Computed values

Within r²SCAN, B at the Σ19 (331)[1-10] symmetric tilt grain boundary in fcc Cu (one solute atom per 1.11 nm²) (remark: not checked against measurements) is found to have a segregation energy to the free surface from an interstitial site in bulk copper, solute left where cleavage leaves it (negative if bound) of -0.70 eV.